Within DFT-PBEsol, Na2AsInTe4 (space group P2/m) (remark: without LO-TO splitting) is found to have an ω_max(Γ) of 186 cm-1. Within DFT-PBEsol, Ta2PdSb3 (space group P-4m2) (lattice fixed to that of Zr2PdSb3) (remark: without LO-TO splitting) is found to have an ω_max(Γ) of 166 cm-1.